RPBE//r²SCAN+rVV10 predicts that the etch step H2O2(g) → H2O (near the surface, with no covalent bond to it) + O (on the site's neighbour Si and a further Si), with the surface's Si-Si parted (the first reaction of H2O2 near the Si-Si back bond of (*Si)2(*SiH)SiH; biaxially strained by +2%) on dimerized Si(100)-(2×1) with one terminal Si-H bond per dimer atom (1.23 nm² cell) (remark: not checked against measurements) has a reactant adsorption energy (negative if bound) of 0.11 eV and an energy of reaction (infinitely separated reactants to product) of -4.15 eV.